DFT results

We ran DFT (r2SCAN) on tetragonal CrB and found that its share of sunlight that a flat surface absorbs is 38 %, its plasmonic quality −ε1/ε2 at 633 nm is 0.29, its reflectance at 633 nm is 58 %, its contrast of the reflectance between polarisations at 633 nm is 2 points and its ratio of the second-greatest to the greatest of the three principal plasma energies is 0.98.

We ran a learned potential, on a structure that the potential relaxed and DFT didn't on tetragonal potassium thallium selenide (KTlSe) (P4/nmm) and found that its volume by a learned potential, on a structure that it relaxed and DFT didn't is 31.86 Å³ per atom, its formation energy by a learned potential, on a structure that it relaxed and DFT didn't is -0.736 eV per atom and its energy above rivals by a learned potential, on a structure that it relaxed and DFT didn't is 86 meV per atom.